DFT results

α-cristobalite SiO2(101) with 4.9 single silanols per nm², reaction La-O-H* + Ti(OMe)4 → La-O-Ti(OMe)3* + MeOH (next cycle's ligand exchange; following O-H* + LaCp3 → O-La(C5H5)2* + CpH and then O-La(C5H5)2* + H2O → O-La(C5H5)(OH)* + CpH and then O-La(C5H5)(OH)* + H2O → O-La(OH)2* + CpH; the grafted La is bonded to two O and two OH of the surface), 1.63 nm² cell; r²SCAN+rVV10 (remark: the starting surface has a lower form); slab HOMO energy vs. vacuum after reaction (any gas-phase product removed): -6.65 eV; post-reaction slab LUMO (vs. vacuum, any volatile product removed): -1.70 eV; difference in surface-normal dipole per cell, reacted surface without any gaseous product minus the step's starting surface (positive towards the vacuum): 0.36 e Å
Si(100)(2×1) with two Cl atoms per dimer (one on each Si), etch step (*Si)2(*SiCl)SiCl + FNO(g) → (*Si)(*SiCl)SiClF + *Si(NO) (FNO breaking the Si-Si back bond), 1.18 nm² cell; r²SCAN+rVV10 (remark: its k-points omit Γ, so the gap may be too wide); HOMO level of the slab before the etch step (E_vac = 0): -6.21 eV; lowest unoccupied orbital energy of the initial slab on the absolute vacuum scale: -4.71 eV
hydrogen-terminated germanium (111) with one Ge-H bond per top-layer atom, etch step Cl2(g) → Cl (on a further Ge) + Cl (on the site's neighbour Ge), with the surface's Ge-Ge and Ge-Ge parted, and Ge-H formed (the first reaction of Cl2 near the Ge-Ge back bond of (*Ge)3GeH), 1.25 nm² cell; r²SCAN+rVV10 (remark: its k-points omit Γ, so the gap may be too wide); HOMO level of the slab before the etch step (E_vac = 0): -4.69 eV; lowest unoccupied orbital energy of the initial slab on the absolute vacuum scale: -3.21 eV